Simulation summary

With hybrid DFT (HSE06), we obtain for a thin (001)-oriented layer of RuFeIr3 (about 10 Å thick (on the ordered crystal's own axes), with Co for the outermost Ir) a D(E) averaged from about 0.2 eV below to about 0.2 eV above EF of 0.574 states/eV per atom, a degree of spin polarisation around EF of -23.72 % and a maximum local spin moment of 3.373 μ_B.
With N12-SX, we obtain for a thin (010)-oriented layer of lead disulfide (about 10 Å thick, with Sn for the outermost Pb) a computed bandgap of 1.14 eV.
With r2SCAN+SOC, we obtain for Pb substituting for Pd in Pd3In in Pm-3m (1 in 24) a D(E) averaged from about 0.4 eV below to about 0.4 eV above EF of 0.474 states/eV per atom.
Calculations on CsHO in Pnma, #62 with hybrid DFT (HSE06) yield a unit-cell edge length a of 4.514 Å, a unit-cell parameter b of 4.402 Å, a c-axis lattice parameter of 11.71 Å, a D_calc of 4.282 g cm⁻³, a nearest-neighbor distance averaged over all atoms of 1.653 Å and a closest atom–atom distance of 0.964 Å.
With DFT-PBEsol, we obtain for AuGaS2 in R-3m, #166 a compression modulus of 80 GPa.
Calculations on substitutional Ta on the Nb site in TiNb2V2B6 in Cmmm, #65 (1 in 8) with DFT-PBEsol yield a D(E) averaged from about 0.4 eV below to about 0.4 eV above EF of 0.260 states/eV per atom.
Calculations on V3C in Pmmn, #59 with DFT-PBEsol yield a compression modulus of 223 GPa.
Calculations on the Pt2Au (100) surface in I4/mmm, #139 (5.6 Å film) with DFT-PBEsol yield a D(E) averaged from about 0.2 eV below to about 0.2 eV above EF of 1.603 states/eV per atom.
With optB88-vdW, we obtain for Pd6Ag5Bi in Cmmm, #65 (remark: doubtful: it includes the strain energy of another functional's geometry) an enthalpy of formation of -0.05 eV/atom.
With DFT (r2SCAN), we obtain for the ScNb2B6 (10-10) surface in P6/mmm, #191 (13.9 Å film) a D(E) averaged from about 0.2 eV below to about 0.2 eV above EF of 0.200 states/eV per atom.
With DFT-PBEsol, we obtain for Hf3TiO8 in Immm, #71 an enthalpy of formation of -3.39 eV/atom.
Calculations on the V7W6 (10-11) surface in R-3m, #166 (12.6 Å film) with DFT-PBEsol yield a D(E) averaged from about 0.2 eV below to about 0.2 eV above EF of 1.056 states/eV per atom.
Calculations on Cu4Al3 in R-3, #148 with DFT (r2SCAN) yield a compression modulus of 142 GPa.
With PET-OMat-S (machine-learned potential), we obtain for Zr10Ga3Bi3 in P-62m, #189 an enthalpy of formation of -0.43 eV/atom.
Calculations on neutral interstitial N in Cu6Zn5Ge in P2/m, #10 (24-atom cell) with r2SCAN+SOC yield a D(E) averaged from about 0.4 eV below to about 0.4 eV above EF of 0.236 states/eV per atom.
Calculations on a neutral Mg vacancy defect in Mg2Au4CuSn in R-3m, #166 (32-atom cell, from the pure elements) with PET-OMat-S (machine-learned potential) yield an E_f of 1.15 eV.